a-InGaZnO₄ at a low density of 5.24 g/cm³, O atom (bonded to 1 In, 1 Ga and 1 Zn; 2.70 Å from the defect) at interstitial H (charge -1; as H on metal; nearest metals Zn at 1.8 Å, In at 1.9 Å, In at 2.8 Å, Ga at 2.8 Å and In at 3.1 Å) / HSE06 on r2SCAN geometries (remark: such values missed their lab check; a learned potential made the glass; usually not the lowest form at this charge; the sign means little, as η is near 1) / ¹⁷O quadrupolar coupling constant C_Q: 4.77 MHz